First-principles data

DFT (r2SCAN) run on GaNbO₄ (gallium orthoniobate) (space group No. 65) finished: bulk modulus B = 212 GPa
r²SCAN+rVV10 run on In7VSe20 (space group P1) finished: bulk modulus B = 17 GPa
DFT (r2SCAN) run on Li4ZrTiN4 (space group P-3m1) finished: bulk modulus B = 140 GPa
DFT (r2SCAN) run on Li₂PdGa (space group No. 216) finished: bulk modulus B = 75 GPa
DFT (PBEsol) run on TiGe (space group Pnma) finished: bulk modulus B = 139 GPa
DFT (r2SCAN) run on RbNb6S8 (space group P-3) finished: bulk modulus B = 101 GPa
r²SCAN+rVV10 run on Bi₄Si₃O₁₂ (bismuth orthosilicate) (space group No. 220) finished: bulk modulus B = 73 GPa
r²SCAN+rVV10 run on MnSn3Ge8Te12 (space group Cm) finished: bulk modulus B = 35 GPa
DFT (r2SCAN) run on A15 triniobium germanide finished: bulk modulus B = 184 GPa
DFT (r2SCAN) run on TbCu₄Al₈ (space group No. 139) finished: bulk modulus B = 114 GPa
DFT (r2SCAN) run on ThFe₄Al₈ (space group No. 139) finished: bulk modulus B = 118 GPa
DFT (r2SCAN) run on CaNi₃ZnAl (space group No. 187) finished: bulk modulus B = 114 GPa
r²SCAN+rVV10 run on Hg₈Cd₇MoTe₈Se₈ (space group No. 1) finished: bulk modulus B = 43 GPa
DFT (r2SCAN) run on Pd6Au5Bi (space group Immm) finished: bulk modulus B = 154 GPa
r²SCAN+rVV10 run on TeO₃ (tellurium(VI) oxide) (space group No. 167) finished: bulk modulus B = 119 GPa
DFT (r2SCAN) run on MgNi₃P₂ (space group No. 12) finished: bulk modulus B = 159 GPa
DFT (r2SCAN) run on Mn2Ga3 (space group P4/m) finished: bulk modulus B = 90 GPa
DFT (PBEsol) run on Sc₂AsSe (space group No. 194) finished: bulk modulus B = 91 GPa
r²SCAN+rVV10 run on Sc₂GeSe (space group No. 141) finished: bulk modulus B = 85 GPa
r²SCAN+U+rVV10 run on GdCrO₃ (gadolinium orthochromite) (space group No. 62) finished: bulk modulus B = 208 GPa
DFT (r2SCAN) run on ZnAlSbTe (space group No. 160) finished: bulk modulus B = 52 GPa
r²SCAN+rVV10 run on Ca₂Mg(CO₃)₃ (space group No. 165) finished: bulk modulus B = 96 GPa
r²SCAN+rVV10 run on HoGa3 (space group P63/mmc) finished: bulk modulus B = 82 GPa
r²SCAN+U+rVV10 run on Cu₃SiO₄ (space group No. 66) finished: bulk modulus B = 107 GPa